Computed values

formula, system, method, remark, "Ru 3d5/2 binding energy (referenced to the Fermi level, calibrated to one measured line) [eV]", Ru 3d5/2 chemical shift referenced to the substrate's own Ru 3d5/2 line [eV]
clean Ru(0001), "Ru atom (in O2Ru; bonded to 2 O, and to 2 Ru of the surface) of reacted RuO4 (split into O2Ru (on Ru) and 2 × O (on Ru)), coverage 0.99 per nm²", RPBE ΔSCF on r²SCAN+rVV10 geometries, "its lab check passed, but had no case like this; other products may be lower; less sure for a transition metal in a compound", 280.96, 0.97